First-principles data

r²SCAN+rVV10 predicts that the monoclinic Rb<sub>2</sub>Cu<sub>2</sub>ZrS<sub>4</sub> (010) surface (C2/m) (5.7 Å thin film) has an ionization energy of 3.2 eV.

r²SCAN+rVV10 gives orthorhombic Cs<sub>2</sub>PdTe<sub>2</sub> (Immm) an electron effective mass of 0.67 electron masses.

PBEsol predicts that the monoclinic MoRuGe<sub>4</sub> (100) surface (P2<sub>1</sub>/m) (18.9 Å thin film) has a surface energy of 1.4 J/m².

PBEsol gives the hexagonal Sc<sub>3</sub>Cu<sub>3</sub>SiGe<sub>2</sub> (10-10) surface (P-62m) (5.6 Å thin film) a work function of 3.4 eV.

r²SCAN+rVV10 gives As substituting for Te (site 3 of 5) in trigonal W<sub>4</sub>Se<sub>3</sub>Te<sub>5</sub> (P3m1) (site fraction 1/15) (remark: doubtful) a net spin moment of the cell of 0.250 μB and a largest spin moment on one atom of 0.053 μB.

HSE06 gives a (100) film of AgAlO2 (about 11 Å thick, with Au for the outermost Ag) a theoretical band gap of 3.0 eV.

HSE06 gives the neutral P vacancy in hexagonal SrAl<sub>2</sub>P<sub>2</sub> (P6<sub>3</sub>/mmc) (40-atom cell, μ<sub>i</sub> = μ<sub>i</sub>(pure element)) (remark: doubtful: it includes the strain energy of another functional's geometry) a formation energy of 3.8 eV.

LDA predicts that monoclinic Ge<sub>3</sub>Si (Pm) has a theoretical gap between filled and empty levels of 0.163 eV and a theoretical widest gap near the Fermi level of 0.265 eV.

PET-OMat-S (machine-learned potential) gives Cl substituting for Se (next to 4 Cr) in tetragonal MgCr<sub>5</sub>Se<sub>8</sub> (I-4m2) (site fraction 1/16) a substitution energy of -0.4 eV.

r²SCAN+SOC gives hexagonal MgYbGa<sub>4</sub> (P-6m2) (remark: doubtful) a density of states within about 0.4 eV of the Fermi level of 1.383 states/eV per atom.

HISS predicts that rhombohedral Y<sub>2</sub>BiTe (R-3m) has a density of states within about 0.4 eV of the Fermi level of 0.364 states/eV per atom.

HSE06 predicts that Zn substituting for Cu in monoclinic Na<sub>4</sub>AgCuP<sub>2</sub> (C2/m) (site fraction 1/4) has a theoretical widest gap near the Fermi level of 0.997 eV and a theoretical gap between filled and empty levels of 0.000 eV.

PBEsol predicts that the monoclinic Ca<sub>3</sub>Ni<sub>2</sub>Ga<sub>3</sub> (010) surface (C2/m) (4.1 Å thin film) has a surface energy of 0.9 J/m².

r2SCAN predicts that the tetragonal CeRuSi<sub>3</sub> (100) surface (I4mm) (8.3 Å thin film) has a surface energy of 1.5 J/m².

r2SCAN predicts that S substituting for O (site 2 of 2) in wurtzite-derived beta-copper(I) gallium oxide (site fraction 1/16) has a lattice constant a of 5.447 Å, a lattice constant b of 6.587 Å, a lattice constant c of 5.429 Å, a mean distance from the doped site to its 3 nearest neighbours of 2.200 Å and a change in volume per atom of 3.428 %.

HSE06 gives As substituting for O (site 1 of 3) in theta-aluminum(III) oxide (site fraction 1/36) a theoretical widest gap near the Fermi level of 2.610 eV, a theoretical gap between filled and empty levels of 1.498 eV, a net spin moment of the cell of 1 μB and a largest spin moment on one atom of 0.343 μB. In experiments on undoped Al2O3 (θ, C2/m), the band gap is 7.4 eV.